Simulation summary

[r2SCAN on r2SCAN+rVV10 geometries] bare (0001) surface of α-Al2O3, surface Al atom (bonded to 5 O; 1.1 Å below the adsorbate-free surface's top heavy atom; one of 2 alike) beside reacted NF3 (split into NO (with O from the slab, with no bond to the surface) and 3 × F (on Al)), surface coverage 0.73 nm⁻² (remark: other products may be lower): Bader charge of Al (ground state) = 2.48 e, Bader charge of Al (with the core hole, counting its charge) = 2.92 e, range of the initial-state Al 2p3/2 shifts over the like atoms (highest less lowest) = 0.13 eV